Calculated properties

Within r2SCAN+D3(BJ), Nb₂MoVS₈ [No. 25] (remark: doubtful: it includes the strain energy of another functional's geometry) is found to have an energy of formation of -1.16 eV per atom. The (100) face of Ir₂Co [No. 12] (film thickness 9.3 Å) was studied in HSE06 hybrid DFT, where its work function equals 4.91 eV. Within GGA-PBEsol, the (112̄0) face of dibarium nitride (Ba₂N) [No. 166] (film thickness 9.9 Å) is found to have a density of states within about 0.2 eV of the Fermi level of 0.449 states/eV per atom. Within DFT-LDA, Hf₅Ir₃ [No. 193] is found to have a density of states within about 0.4 eV of the Fermi level of 0.864 states/eV per atom. Within r2SCAN meta-GGA, Ga substituting for Sb in SrRu4Sb12 [Im-3] (1 in 24) is found to have a lattice constant a of 9.373 Å and a change in volume per atom of 0.545 %. Within HISS, the (110) face of ThIrBi [No. 216] (film thickness 4.8 Å) is found to have an electron affinity of 2.90 eV. EuSeO₃Cl [No. 62] was studied in GGA-PBEsol, where its lattice constant a equals 7.189 Å, its lattice constant b equals 7.095 Å and its lattice constant c equals 8.941 Å. LaPdIn₄ [No. 11] was studied in r2SCAN+D3(BJ), where its density of states within about 0.4 eV of the Fermi level equals 0.338 states/eV per atom. Mo4ReS9Te [Cm] was studied in HSEsol, where its theoretical band gap equals 0.00 eV. Within TM, CaMg₆Y₂ [No. 191] (remark: doubtful: it includes the strain energy of another functional's geometry) is found to have an energy of formation of -0.06 eV per atom. Within HSE06 hybrid DFT, Ge substituting for As in Pd4Cu3As [I4/mmm] (1 in 4) is found to have a substitution energy of -0.65 eV. Within HSE06 hybrid DFT, ordered Y₆Si₀.₅Ge₀.₅Te₃Se₂ [No. 12] is found to have a density of states within about 0.4 eV of the Fermi level of 0.338 states/eV per atom and an energy of mixing from Y6SiTe3Se2 and Y6GeTe3Se2 in the C2/m structure of -0.172 meV/atom. Within HSE06 hybrid DFT, Bi substituting for Se in Zn3S2Se [P3m1] (1 in 4) (remark: doubtful) is found to have a theoretical widest gap near the Fermi level of 0.892 eV, a net spin moment of the cell of 0.000 μB and a largest spin moment on one atom of 0.000 μB. Within rVV10, a sheet of strontium diiodide (SrI₂) [No. 166] (3L) is found to have a theoretical band gap of 3.60 eV. Within r2SCAN meta-GGA, Co2Ni2PdSi10 [Imm2] is found to have a volume of 13.2 Å³ per atom. Within r2SCAN meta-GGA, a neutral molybdenum-site vacancy (VMo) (site 1 of 2) in Mo₂Ir₅Pt [No. 38] (calculated in a cell of 32 atoms) is found to have a density of states within about 0.4 eV of the Fermi level of 0.626 states/eV per atom.